DFT (r2SCAN) run on Al₈Mn₄Er in I4/mmm, #139 (remark: metallic, and in good metals electrons carry most of the heat) finished: K/G = 1.16, longitudinal wave speed cL = 6.47 km/s, S-wave velocity VS = 4.10 km/s, Debye velocity = 4.51 km/s, TD = 540 K, minimum lattice thermal conductivity = 1.3 W/(m·K)
DFT (r2SCAN) run on MnIr5Ga4 in P4/mmm finished: ρλ along the worst axis = 185 ×10⁻¹⁶ Ω m²